Computed values

Formula  Space group  System  Method  Remark  Result
gaseous SnH(SiH3)  -  name: hydrido(silyl)tin  ωB97X-D3(BJ)  -  Hirshfeld charge on the Sn atom 0.23 e; Hirshfeld charge on the lone H on the central Sn -0.12 e; Hirshfeld charge on the silyl ligand -0.11 e
tantalum disilicide  P6₂22  Ta_Si-V_Si pair  r2SCAN meta-GGA  not checked against measurements  migration volume (in the basal plane) 3.5 Å³; Vineyard attempt frequency (in the basal plane) 3.7 THz; magnitude of the saddle's imaginary frequency (in the basal plane) 2.2 THz
reaction AlH(acac)* → Al(acac)* + H* on Al/Ni-terminated NiAl(110)  -  acac: acetylacetonate  rev-vdW-DF2  -  Al-H distance in the transition state (breaking bond) 2.53 Å; magnitude of the transition state's imaginary frequency (rigid slab) 263 cm-1; net Bader charge on the adsorbate in the transition state 0.56 e; zero-point correction to the forward barrier -0.06 eV
the reaction H2* + F* → HF* + H* on Ru/Si-terminated CsCl-type RuSi(110)  -  -  rev-vdW-DF2  not checked against measurements  reaction energy (each species adsorbed separately) 0.75 eV
otherwise H-covered Si(001)-2×1  -  reaction SiHCl* → Si* + HCl(g) (elimination from an adsorbed fragment; the group's Cl leaves with one of its own H atoms) bridging neighbouring atoms of two dimers in one row (Si and Si), 2.36 nm² cell  ωB97M-V//r2SCAN+rVV10  not checked against measurements; the reference surface relaxed to a lower form  activation barrier 2.91 eV; reverse barrier (from the adsorbed products) 0.73 eV
bare Cu(111)  -  reaction MoO2Cl2 → MoO2Cl* + Cl* at a full inhibitor layer of butylphosphonic acid (bound by BuPO3H2 → PC4H10O3* + ½ H2; 5.4 per nm²), 1.48 nm² cell  optB88-vdW//r2SCAN+rVV10  not checked against measurements; from a constrained structure, not a true saddle; includes a rearrangement of the surface; the inhibitors move aside, over an unknown barrier; the top may be a constrained point on the way into the layer  transition-state energy (relative to the separated reactants) 1.93 eV; shift of the transition-state energy by the inhibitor (inhibited less uninhibited surface, each at its best site) 2.73 eV
Al7 B1 N8  Cm  Ti substituting for Al (Ti(Al)), ordered compound, not a random alloy, Wyckoff site 4b, 4 × N at d_avg = 1.90 Å  DD-RSH-CAM  this method missed its lab check on levels  emission width at 300 K (hole capture at charge 0) 0.71 eV
aqueous cleavage of the Hf-O bond of Hf(OH)3-OTi(OH)3 (a cluster model of doped or mixed HfO2) by F⁻  -  1 M etchant, 3 more waters treated explicitly, bond from the metal to the incoming group forms first  ωB97M-V/SMD//B3LYP-D4  this method missed its lab check; includes the metal's uptake of water; the metal may hold too few waters; forms with a further bridge, which can be much lower, were left out  electronic energy of the reactant complex relative to the separated reactants -141.2 kJ/mol; electronic energy of the first transition state relative to the separated reactants (Hf-F forms) -99.1 kJ/mol; electronic energy of the first intermediate relative to the separated reactants (with the bond whole and a new group other than water on the metal) -169.3 kJ/mol; electronic energy of the second transition state relative to the separated reactants (H transfer) -114.8 kJ/mol; electronic energy of the second intermediate relative to the separated reactants (with the bond whole and a new group other than water on the metal) -153.0 kJ/mol; electronic energy of the third transition state relative to the separated reactants (Hf-O breaks) -101.4 kJ/mol
anatase TiO2 with 2 La for Ti and 1 O vacancy in 16 formula units  -  lowest arrangement found, stress-free, space group P1, the ideal anatase cell's axes a ≤ b, single domain at 0 K and fixed strain  r2SCAN+rVV10 with PBEsol's Born charges and ε∞  this method missed its lab check; the anatase cell is partly reconstructed; functionals give different space groups; the cell is polar, so this may be a frozen ferroelectric's response  lowest principal static permittivity 24.8; middle principal static permittivity 41.0; highest principal static permittivity 63.6
low-cristobalite SiO₂(101) carrying 4.9 single silanol (≡Si–OH) sites per nm²  -  etch step (*O)3GeF + H2O(g) → (*O)2GeF(OH) + *OH (H2O breaking the Ge-O back bond; Ge in place of the reacting Si atom), computational cell spanning 1.63 nm² in the surface plane  HSE06-D3(BJ)//r2SCAN+rVV10  not checked against measurements  adsorption energy before reaction (negative if bound) -0.67 eV; reaction energy (from the separated reactants to the product) 0.01 eV; reaction energy (from the separated reactants to the product, at the best site found) -0.16 eV
InGaZnO₄ with an amorphous structure  -  O atom (bonded to 1 In and 2 Ga at 1.88 to 2.08 Å), quenched structure 3, no defects  r2SCAN meta-GGA  such values missed their lab check; a learned potential made the glass  quadrupole coupling C_Q of ¹⁷O 3.03 MHz; field-gradient asymmetry η 0.55
the gas-phase ion-pair formation e⁻ + Si(CF3)F → SiF⁺ + CF3⁻ + e⁻  -  -  PBE0-D3(BJ)//ωB97X-D3(BJ)  not checked against measurements  thermochemical threshold energy at 0 K 8.85 eV
wurtzite AlN  P63mc  interstitial H, charge +1, no free-carrier scattering, 1e20 defects/cm³, averaged over directions  PBEsol (partly with r2SCAN force constants) + T-matrix and Boltzmann transport  the same calculation in r2SCAN missed its lab check on dopants that give free carriers; the defect's scattering is probably a little low; rough, as an atom is too loosely held to be harmonic  reduction of the lattice thermal conductivity at 300 K 64 %; added thermal resistivity at 300 K 5.7 m K/kW
gas-phase reaction SeEt2 → SeEt + Et  -  -  a collision-limit estimate on r2SCAN-D4//PBE0-D3(BJ)  not checked against measurements  log10 of an upper bound on the high-pressure rate constant in s⁻¹ (200 °C) -6.9; log10 of an upper bound on the high-pressure rate constant in s⁻¹ (300 °C) -2.2; log10 of an upper bound on the high-pressure rate constant in s⁻¹ (400 °C) 1.1
cubic diamond (carbon)  -  Mo at a substitutional site (Mo(C)), charge state -1, 1 unpaired electron, free-carrier scattering neglected, defect concentration 1 × 10²⁰ cm⁻³  r2SCAN + T-matrix and Boltzmann transport  this method missed its lab check on dopants that give free carriers; leaves out scattering by the defect's spin or reorientation; rough, as its electronic state depends on the k-points; the force constants are rough  mean phonon-defect scattering rate from the force-constant change alone (4 THz) 0.61 ns⁻¹; mean phonon-defect scattering rate from the force-constant change alone (6 THz) 3.4 ns⁻¹; mean phonon-defect scattering rate from the force-constant change alone (8 THz) 13 ns⁻¹; mean phonon-defect scattering rate from the force-constant change alone (12 THz) 280 ns⁻¹; mean phonon-defect scattering rate from the force-constant change alone (16 THz) 190 ns⁻¹; mean phonon-defect scattering rate from the force-constant change alone (24 THz) 110 ns⁻¹
isolated slab with 8 metal-atom layers built from bulk ferroelectric Pca21 Hf₀.₅Zr₀.₅O₂ in the (011) orientation  -  (1×2) slab polarized along c, alternating planes of hafnium and zirconium, 1 O²⁻ per 75 Å² cell taken from the negative face and placed on the positive face  r2SCAN on r2SCAN+rVV10 geometries  not checked against measurements  surface energy (mean of both faces) 1.65 J/m²; energy relative to the bulk monoclinic (P21/c) phase 537.6 meV per cation; energy of the crystal that it was cut from relative to the bulk monoclinic (P21/c) phase 54.6 meV per cation; vacuum level at the polarization's positive face minus that at its negative face -0.17 eV
V_O near the a-Al₂O₃/a-In₃GaZn₂O₈ interface  -  2.1 Å from interface 2 in a-Al₂O₃, coordinated by 2 Al, EF at the a-In₃GaZn₂O₈ VBM, chemical potential referenced to O₂ molecules  HSE06 hybrid DFT  one site in one model; not checked against measurements  formation energy (charge +1) 3.29 eV; formation energy (charge 0) 5.71 eV
ruthenium  P6₃/mmc  Li solute atom at an Ru lattice site, coherent TB on (10-12),  r2SCAN meta-GGA  -  Bader charge of Li (on the tighter site in the fault plane) 0.82 e; distance from Li to its nearest atom (on the tighter site in the fault plane) 2.511 Å; Bader charge of Li (far from the fault) 0.83 e; distance from Li to its nearest atom (far from the fault) 2.647 Å; relaxation volume (far from the fault) -1.2 Å³
H-terminated GaN(000-1)  -  reaction GaCH3(g) + H* → GaH(CH3)* (insertion in a surface bond) at a surface N atom, 75% H coverage of the top-layer atoms, lateral cell area 1.05 nm²  ωB97M-V//r2SCAN+rVV10  not checked against measurements  adsorption energy before reaction (negative if bound) -1.24 eV; reaction energy (from the separated reactants to the product) -1.37 eV
excess Al atom in non-crystalline Y₂O₃  -  EF at midgap  HSE06 on r2SCAN geometries  not checked against measurements; a learned potential made the glass  most stable charge state 3 e
AlBr₂I* → AlBrI* + Br* on Al/Sc-terminated Al₃Sc(111)  -  -  optB88-vdW//rev-vdW-DF2  the same calculation in rev-vdW-DF2 missed its lab check  activation barrier from the adsorbed reactant 0.21 eV; energy of the transition state relative to the gas-phase reactant -2.08 eV
an isolated pair of neutral Ca atoms  -  lowest electronic state found, relative to the separate atoms  scalar-relativistic ωB97M-V  not checked against measurements  interaction energy (1.8 Å apart) 7.592 eV; interaction energy (2 Å apart) 4.794 eV; interaction energy (2.2 Å apart) 3.442 eV; interaction energy (2.4 Å apart) 2.730 eV; interaction energy (2.6 Å apart) 2.120 eV; interaction energy (2.8 Å apart) 1.606 eV
titanium disilicide  Fddd  unsupported nanowire of diameter 0.58 nm with its axis along [100], made, axes chosen so that a < b < c, 9-atom Ti₃Si₆ repeat unit, axial transport at 300 K  RPBE on rescaled r2SCAN geometries  not checked against measurements; partly reconstructed from the ideal cut; gapped, so only thermal carriers conduct and the value is very unsure  ballistic conductance 0.0672 G₀; ballistic conductance per cross-sectional area 0.0194 ×10¹⁵ S/m²; ratio to the bulk's ballistic conductance per area 0.0293; ratio to the bulk's conductivity (at the same constant relaxation time) 0.0071
the gas-phase dissociative electron attachment e⁻ + AlMe2(vinyl) → AlMe(vinyl) + CH3⁻  -  -  B2GP-PLYP-D3(BJ)//ωB97X-D3(BJ)  not checked against measurements  thermochemical threshold energy at 0 K 3.52 eV